Computed values

underdense amorphous InGaZnO4 of density 5.24 g/cm³, O atom (bonded to 4 In; 3.27 Å from the defect) at an O vacancy holding two H (charge +2; as one H on metal and a hydroxyl; the missing O was bonded to 2 In and 2 Zn; nearest metals In at 2.0 Å, In at 2.2 Å, Zn at 2.2 Å, Zn at 2.3 Å and Ga at 3.4 Å)
functional: LAK on r²SCAN geometries
remark: such values missed their lab check; a learned potential made the glass; the sign means little, as η is near 1
¹⁷O QCC (C_Q): 2.04 MHz